At the HSE06 level, OsBr3Cl2 in P-1 shows a calculated E_g of 1.48 eV.
At the r2SCAN+rVV10 shifted to the HSE06 gap level, CdSrNa2As2 in Pmc21 shows a refractive index n along [100] at λ = 589 nm of 3.72, a refractive index along the b axis at 589 nm of 3.52 and a refractive index for 589 nm light polarised parallel to the c-axis of 3.49.
At the r2SCAN level, Zn2RhCa3 in Pnma shows a Bader volume averaged over Ca sites of 16.7 Å^3, a Bader volume averaged over Rh sites of 32.0 Å^3 and a Bader volume averaged over Zn sites of 35.4 Å^3.
According to r2SCAN, Ca4ZnTa3N8 in R-3m has an unscreened Drude plasma frequency ħω_p of 3.34 eV, a minimum unscreened ħω_p over polarizations of 3.09 eV, a lowest volume plasmon energy E_p of 1.12 eV, a spectral width of the transmission window above the plasmon of 0.11 eV, a solar absorptance at zero transmittance of 69 % and a visible light transmission (VLT) through a 10 nm film of 69 %.